First-principles data

We ran HSE06 on oxygen interstitial close to the SiO2/Si3N4 interface (depth of 2.4 Å in amorphous Si3N4 from interface 1, 2 Si neighbor(s) in charge state 0, 2 Si neighbor(s) in charge state -2) (remark: one site in one model; shallow levels aren't counted) and found that its stable charge state q at EF = EV (amorphous Si3N4) is 0.00 e and its thermodynamically stable charge state for EF at the a-Si3N4 CBM is -2 e.